DFT results

According to RPBE, Sr2PbO4-type Cd2SnO4 (remark: doubtful) has a hole effective mass mh* harmonically averaged over directions of 2.646 m0.

At the optB88-vdW level, scheelite-type AgTcO4 shows a hole effective mass mh* harmonically averaged over directions of 2.083 m0.

At the AM05 level, Li2BiCl5 (space group I4/m) shows a hole effective mass mh* harmonically averaged over directions of 0.804 m0.

According to PBE, AlAsO4 (space group P3221) (on the lattice of AlPO4) (remark: doubtful) has a hole effective mass mh* harmonically averaged over directions of 4.051 m0.

According to PBE, Ta2O5 (space group Pmm2) (biaxial ε∥ = +1%, (100) plane) has a hole effective mass mh* harmonically averaged over directions of 1.940 m0, an E_strained − E_unstrained of 3.431 meV per atom and a half-trace of the in-plane stress tensor (compression negative) of 4.526 GPa.

At the LDA+SOC level, Li2S (space group P4_2/mnm) shows a hole effective mass mh* harmonically averaged over directions of 0.809 m0.

According to LDA, In2Ga2AlN5 (space group R3m) (remark: doubtful) has a hole effective mass mh* harmonically averaged over directions of 0.648 m0.

According to PBE, Cd2AlNbS6 (space group R3) (remark: doubtful) has a hole effective mass mh* harmonically averaged over directions of 0.410 m0.